Simulation summary

Formula; Space group; Functional; E_f [eV per atom]; observed
orthorhombic strontium lanthanum gallate; Cmcm, #63; HSEsol; -2.91; -
cubic Ni16CrSi7O32; P-43m, #215; r2SCAN+U; -1.99; -
PdOsO4; Cmmm; r2SCAN; -0.87; -
TiO; P-62m; PBEsol; -2.71; TiO (phase not stated): formation enthalpy -543 kJ/mol, or -2.81 eV/atom (298 K)
trigonal Zn8TeSe4S3; P3m1, #156; r2SCAN; -0.83; -
hexagonal MgBeInAsTe2; P63mc, #186; r2SCAN+rVV10; -0.56; -
hexagonal Hg3MoTe2; P-6m2, #187; r2SCAN; -0.14; -
Sc2AsS; I41/amd; r2SCAN; -1.88; -